Vacancy-mediated Nb diffusion in cubic Mo<sub>3</sub>Si (trimolybdenum silicide) (space group Pm-3n) (on the Mo sublattice, in a pair with one Mo vacancy) was studied in r2SCAN, where its QTAIM (Bader) net atomic charge of Nb at the saddle point equals 0.81 e, its μ(Nb) at the transition state equals 0 μ_B, its defect relaxation volume in the saddle-point configuration equals 0.2 Å³, its closest Nb-Mo contact in the saddle-point configuration equals 2.46 Å and its closest Nb-Si contact in the saddle-point configuration equals 2.73 Å.
An O atom (bonded to 1 H at 0.97 Å, 1 Ga at 2.08 Å, 1 Zn at 2.23 Å and 1 In at 2.26 Å; bonded to the added H; 0.9 Å into the amorphous InGaZnO4 from the interface) at an O vacancy with added H and F (charge +2; 0.6 Å into the amorphous InGaZnO4 from the interface) in a stack of amorphous Al2O3 on amorphous InGaZnO4 was studied in r2SCAN ΔSCF on HSE06 geometries (remark: atoms' shifts narrowly missed their lab check; one small model of the interface; includes a wider rearrangement of the stack; an unsure alignment), where its XPS binding-energy shift of O 1s from the same atom's defect-free value equals 2.30 eV.
a layer of atomic F on the (0001) facet of Ru (5.2 F atoms per nm²) was studied in rev-vdW-DF2 (remark: this method missed its lab check on pure metals), where its mean adsorption energy per F atom, F taken from gaseous HF minus ½ H<sub>2</sub>, negative if exothermic equals -0.45 eV.
the second activated complex in the rupture of the Si–N bond of Si(NH<sub>2</sub>)<sub>2</sub>F–NHSiH<sub>3</sub> (a cluster mimicking silicon nitride) by OH⁻ in aqueous medium (6 further explicit waters, etchant at 1 mol/L, associative path; at this point: H transfer) was studied in B3LYP-D4/C-PCM, where its Si–N(leaving group) distance equals 1.921 Å and its imaginary frequency magnitude equals 1011 cm⁻¹.
Within HSE06, a Mg substitutional on Si adjacent to antisite C on the Si sublattice in 4H-silicon carbide (4H polytype, charge +1, spin 3/2, on the hexagonal site of Si and the quasi-cubic site of Si, about Cs symmetry, nucleus: C with 3 Si at 1.85 to 1.87 Å, with the most spin) is found to have an isotropic ¹³C hyperfine coupling constant of 36.4 MHz, a ¹³C anisotropic hyperfine parameter b (A∥ = a + 2b) of 19.9 MHz, an atomic spin population (Voronoi partitioning) of 0.729 electrons, a s contribution to the site's PAW-sphere spin magnetisation of 0.028 electrons and a p-orbital spin population in the atom's PAW sphere of 0.368 electrons.
Within RPBE//rev-vdW-DF2, the reaction SiH4* → SiH3* + H* on Si-terminated MnP-type RhSi(011) (axes b < a < c) precovered with 12.6 Si per nm² (1.58 nm² cell) (remark: the search may have missed a lower arrangement of the layer; it binds differently on the clean surface) is found to have a TS energy shift, covered minus clean surface, gas-referenced of 0.40 eV.
An O atom (bonded to 1 In and 3 Ga at 1.94 to 2.29 Å) in amorphous In-Ga oxide (In:Ga = 1:2) (defect-free, quenched sample 3) was studied in r2SCAN (remark: such values missed their lab check; a learned potential made the glass), where its electric quadrupole coupling constant C_Q of the O-17 nucleus equals 3.17 MHz and its quadrupole asymmetry parameter η equals 0.41.
Within r2SCAN, a single interstitial Sn atom in a-WSi<sub>2</sub> (optimized from starting points in the largest free-volume pockets, avg. over sites) (remark: not checked against measurements; a learned potential made the glass) is found to have a solution energy relative to bulk Sn of 1.24 eV.
Within HSE06 ΔSCF on r2SCAN geometries, a Mg substitutional on Zr adjacent to a F substitutional on O in monoclinic zirconia (space group P2<sub>1</sub>/c) (charge -1, on the O site with 3 Zr at 2.05 to 2.16 Å, atom: O with 2 Zr at 1.98 to 2.10 Å and 1 Mg at 2.02 Å, 2.0 Å from the defect) (remark: such values missed their lab check) is found to have an O 1s binding energy shift with respect to the corresponding site in the pristine bulk of -0.63 eV and an O 1s core-level shift with respect to the site-averaged pristine bulk value of -0.88 eV.
Within PBEsol, a Si substitutional on O in c-indium oxide (net charge +4, off-centre Si in the optimised geometry, akin to an interstitial with an adjacent vacancy) is found to have an interatomic distance from Si to each of its 2 nearest O among the neighbours of Si and of its original site of 1.63 Å, a Si–O bond-stretching force constant k (2 closest O among the neighbours of Si and of its original site) of 24.6 eV/Å², a Si–O distance for the 3rd nearest O atom among the neighbors of Si and of its initial site of 1.66 Å, a k<sub>stretch</sub>(Si–O) for the 3rd closest O to Si among those adjacent to it or to its initial site of 21.6 eV/Å², a Si–O distance (4th nearest O among the neighbors of Si and of its original site) of 1.67 Å and a k<sub>stretch</sub>(Si–O) for the 4th closest O to Si among those adjacent to it or to its initial site of 20.1 eV/Å².
Vacancy-mediated Ag diffusion in hexagonal NbSi<sub>2</sub> (niobium disilicide) (space group P6<sub>2</sub>22) (on the Nb sublattice, in a pair with one Nb vacancy) was studied in r2SCAN, where its QTAIM (Bader) net atomic charge of Ag at the saddle point equals -0.23 e, its μ(Ag) at the transition state equals 0 μ_B, its defect relaxation volume in the saddle-point configuration equals 6.4 Å³, its closest Ag-Si contact in the saddle-point configuration equals 2.59 Å and its closest Ag-Nb contact in the saddle-point configuration equals 3.02 Å.
Within HSE06, a Mg substitutional on Al adjacent to a Ca substitutional on La in rhombohedral lanthanum aluminate (space group R-3c) (most stable geometry for each charge state) (remark: rough, as the host's stress is far from linear; not checked against measurements) is found to have an algebraically smallest eigenvalue of P<sub>ij</sub>, the elastic dipole tensor, in the 0 charge state (positive if the crystal expands) of -6.3 eV, an intermediate principal elastic dipole component, charge 0 (sign convention: positive = expansive) of 17.2 eV and a largest principal value of the elastic dipole tensor in charge state 0 (positive for lattice expansion) of 19.7 eV.
Within r2SCAN, an O atom (bonded to 1 In and 3 Zn at 1.96 to 2.15 Å) in amorphous In-Ga-Zn oxide (In:Ga:Zn = 5:1:6) (defect-free, quenched sample 6) (remark: such values missed their lab check; a learned potential made the glass) is found to have an electric quadrupole coupling constant C_Q of the O-17 nucleus of -2.25 MHz and a quadrupole asymmetry parameter η of 0.70.
An O atom (neighbours Ga at 1.93 Å (which has 4 O), Zn at 1.97 Å (4 O), Ga at 2.00 Å (4 O), In at 2.21 Å (5 O); 2.47 Å from the defect) at an O vacancy (charge +2; the missing O was bonded to 2 In, 1 Ga and 1 Zn; nearest metals Ga at 2.0 Å, In at 2.1 Å, Zn at 2.2 Å, In at 2.2 Å and In at 3.4 Å) in a-In–Ga–Zn–O with cation ratio In:Ga:Zn = 3:2:1 was studied in HSE06 ΔSCF on r2SCAN geometries (remark: not checked against measurements; a learned potential made the glass; without the cell's charged background, about 0.2 eV higher per unit of positive charge), where its ΔE<sub>B</sub>(O 1s) with respect to the pristine-film O average equals 1.32 eV.
A La substitutional on Al adjacent to a Ga substitutional on Al in alpha-alumina (q = +1, S = 1/2, approximately C1 symmetry) was studied in r2SCAN on HSE06 geometries, where its N↑ − N↓ summed over all Al atoms equals -0.01 electrons, its N↑ − N↓ summed over all Ga atoms equals -0.01 electrons, its N↑ − N↓ summed over all La atoms equals 0.03 electrons and its N↑ − N↓ summed over all O atoms equals 0.99 electrons.
An H atom (neighbours Zn at 1.69 Å (which has 4 O), In at 1.78 Å (4 O); nearest O at 2.60 and 2.62 Å) at an O vacancy holding one H (charge 0; as H on metal; the missing O was bonded to 2 In, 1 Ga and 1 Zn; nearest metals In at 2.1 Å, Zn at 2.2 Å, In at 2.3 Å, Ga at 3.2 Å and Ga at 3.4 Å) in a-InGaZnO<sub>4</sub> (cooling rate 270 K/ps) was studied in LAK on r2SCAN geometries (remark: not checked against measurements; a learned potential made the glass; it may ionize in a larger cell; this form is never the stable one in HSE06), where its ¹H a<sub>iso</sub> equals 56.6 MHz, its smallest-magnitude eigenvalue of the ¹H hyperfine matrix equals 54.9 MHz, its principal ¹H hyperfine coupling constant of intermediate magnitude equals 55.0 MHz and its ¹H hyperfine coupling tensor principal component (largest in magnitude) equals 60.0 MHz.
Within r2SCAN on r2SCAN+rVV10 geometries, a Si atom (in ClSi; bonded to Cl, and to 4 Ta of the surface) of reacted Si2Cl6 (split into ClSi (on Ta), 5 × Cl (on Ta) and Si (on Ta)) on clean Ta(110) (areal coverage of 0.81 per square nanometer) (remark: other products may be lower) is found to have a Q<sub>Bader</sub> of Si (ground state) of 0.10 e, a final-state partial charge on Si from Bader analysis, including the charge of the core hole of -0.41 e and a number of electrons gained by the adsorbate on core-hole formation from Bader analysis, which overestimates the charge transfer of 1.25.
Within HSE06 on r2SCAN geometries, an O atom (bonded to 1 In, 1 Ga and 2 Zn at 1.88 to 2.19 Å) in amorphous In-Ga-Zn oxide (In:Ga:Zn = 2:1:3) (defect-free, quenched sample 6) (remark: such values missed their lab check; a learned potential made the glass) is found to have an electric quadrupole coupling constant C_Q of the O-17 nucleus of -2.63 MHz.
The ligand transfer F* + Ga(NMe2)3 → NMe2* + GaF(NMe2)2, which hands NMe2 to a top Ga atom (originally bonded to 3 F and 2 O) on F-terminated β-Ga<sub>2</sub>O<sub>3</sub>(010) (11.6 F/nm²) (surface unit cell of 1.37 nm²) was studied in HSE06-D3(BJ)//r2SCAN+rVV10 (remark: r2SCAN+rVV10 missed its lab check on barriers; a higher saddle may lie on the way; the surface is metastable, as it has a lower form), where its intrinsic barrier from the adsorbed state equals 1.53 eV, its transition state energy with respect to the separated reactants equals -2.17 eV, its reverse barrier from the adsorbed products equals 1.41 eV and its maximum energy climb along the path through desorption, from any state to a later one equals 2.45 eV.
Within HSE06, Zr on Hf's site in HfO2 (space group Pca21) (charge -1, spin 1/2, about C1 symmetry) (remark: the electron may be partly the host's own) is found to have a N↑ − N↓ summed over all Hf atoms of 0.21 electrons, a N↑ − N↓ summed over all O atoms of 0.31 electrons and a N↑ − N↓ summed over all Zr atoms of 0.48 electrons.
Within r2SCAN, He at a vacancy trap on the Al sublattice of cubic ScAl (space group Pm-3m) (He coordinated by 8 Sc and 6 Al) is found to have a closest He-Sc contact of 2.87 Å, a closest He-Al contact of 3.35 Å and a d(He–V_Al) with the vacancy at the nearest ideal Al site of 0.00 Å.
Within r2SCAN on r2SCAN+rVV10 geometries, substitutional W_Hf defect at the (100) 180° domain wall of Pca2_1 HfO<sub>2</sub> (no sign change of the tetragonal X<sub>2</sub>⁻ mode, polar layers in register, net charge +2, defect at fractional position (0, 0, 0) of the nonpolar parent, wall area 51 Å² per defect) (remark: not checked against measurements; uncorrected for its images' field, which can attract the wall) is found to have an absolute value of the defect energy difference between the two domains of 0.009 eV.
Within rev-vdW-DF2, Rh(100) with subsurface interstitial N (most favorable subsurface site in the top 2.15 Å for the most weakly adsorbed atom at a coverage of 10.4 N atoms per nm² (6 per supercell), the rest left on the surface) (remark: this method missed its lab check on pure metals; a whole plane shifted sideways, so it may depend on the slab's size; metastable, as a structure with one of the layer's atoms under the surface lies lower; reference state: metastable, as a structure with two adatoms bonded lies lower) is found to have an energy with respect to surface-adsorbed N of 0.25 eV.
Within r2SCAN, ZrO<sub>2</sub> in the polar orthorhombic phase (space group Pca2_1, No. 29) with uncompensated V_O on 3.12% of O sites ((111) orientation, -2% equibiaxial strain, Zr<sub>32</sub>O<sub>62</sub> simulation cell, homogeneous P reversal via polar/spacer layer role exchange) (remark: the same calculation in r2SCAN+rVV10 missed its lab check; real films switch at far lower fields) is found to have an intrinsic E<sub>c</sub> from the steepest slope of the path (forward) of 8.6 MV/cm and an intrinsic E<sub>c</sub> from the steepest slope of the path (backward) of 5.7 MV/cm.